DFT-PBEsol predicts that Li5ReO6 [C2/m, #12] has an electron band mass of 1.52 m_e.

r²SCAN+D3(BJ) predicts that a 2D sheet of monoclinic InSe (1 layer) has an electron band mass of 0.32 m_e.

DFT-PBE predicts that NaLaHfZrO6 [I-4] has an electron band mass of 1.30 m_e.

PBE+D3(BJ) predicts that a 2D sheet of ordered W0.5Mo0.5Se2 [Pmmn, #59] (2 layers) (remark: doubtful) has an electron band mass of 0.91 m_e.